Crystal  Case  Functional  Remark  Oxygen-17 quadrupolar coupling C_Q [MHz]  Quadrupolar asymmetry parameter ηQ
InGaZnO4 (amorphous)  O atom (neighbours Ga at 1.90 Å (which has 4 O), Ga at 1.90 Å (4 O), Zn at 2.09 Å (4 O), Zn at 2.20 Å (5 O); 2.72 Å from the defect) at an O vacancy (charge +2; the missing O was bonded to 1 Ga and 3 Zn; nearest metals Zn at 2.1 Å, Zn at 2.6 Å, Zn at 2.7 Å, Ga at 2.9 Å and In at 3.5 Å)  LAK on r²SCAN geometries  such values missed their lab check; a learned potential made the glass  3.68  0.12